Calculated properties

MnFe6 in C2/m, +1% uniaxial strain along [010]
functional: PBEsol+DMFT
remark: not the ground state
largest persistent d-electron local moment in the paramagnet: 0.655 μB
largest equal-time local magnetic moment of any d shell: 2.147 μB
quasiparticle mass enhancement: 1.893

Ti2CoN2 in I4/mmm, on the lattice of Hf2CoN2
functional: PBEsol+DMFT
largest persistent d-electron local moment in the paramagnet: 0.632 μB
largest equal-time local magnetic moment of any d shell: 1.469 μB
quasiparticle mass enhancement: 2.627

Fe6In2SnPb3 in Imm2, at 6 GPa
functional: PBEsol+DMFT
remark: not the ground state
largest persistent d-electron local moment in the paramagnet: 1.735 μB
largest equal-time local magnetic moment of any d shell: 2.278 μB
quasiparticle mass enhancement: 4.591

TiWNiAl5 in P2, -1.5% uniaxial strain along [010]
functional: PBEsol+DMFT
largest persistent d-electron local moment in the paramagnet: 0.201 μB
largest equal-time local magnetic moment of any d shell: 1.657 μB
quasiparticle mass enhancement: 1.178

BaRhBiO6 in P-31c
functional: PBEsol+DMFT
largest persistent d-electron local moment in the paramagnet: 1.268 μB
largest equal-time local magnetic moment of any d shell: 1.829 μB

MgHf2Ni9 in P4/mmm, +1.6% biaxial strain in the (001) plane
functional: PBEsol+DMFT
largest persistent d-electron local moment in the paramagnet: 0.313 μB
largest equal-time local magnetic moment of any d shell: 1.014 μB
quasiparticle mass enhancement: 1.661

BaFePtP2 in F222
functional: PBEsol+DMFT
largest persistent d-electron local moment in the paramagnet: 0.940 μB
largest equal-time local magnetic moment of any d shell: 1.933 μB
quasiparticle mass enhancement: 1.901

CuPtOCl2 in C2/c, on the lattice of PdPtOCl2
functional: PBEsol+DMFT
largest persistent d-electron local moment in the paramagnet: 0.003 μB
largest equal-time local magnetic moment of any d shell: 0.160 μB
quasiparticle mass enhancement: 1.000

TaRhAu in I4mm
functional: PBEsol+DMFT
largest persistent d-electron local moment in the paramagnet: 0.046 μB
largest equal-time local magnetic moment of any d shell: 1.225 μB
quasiparticle mass enhancement: 1.037

CaSr2RhO5 in Immm
functional: PBEsol+DMFT
largest persistent d-electron local moment in the paramagnet: 0.272 μB
largest equal-time local magnetic moment of any d shell: 1.357 μB
quasiparticle mass enhancement: 1.314

CoRhNi10 in I4/mmm
functional: PBEsol+DMFT
largest persistent d-electron local moment in the paramagnet: 1.132 μB
largest equal-time local magnetic moment of any d shell: 1.730 μB
quasiparticle mass enhancement: 2.245

VSb3S8 in R-3m, on the lattice of VSb3Se8
functional: PBEsol+DMFT
largest persistent d-electron local moment in the paramagnet: 1.481 μB
largest equal-time local magnetic moment of any d shell: 2.237 μB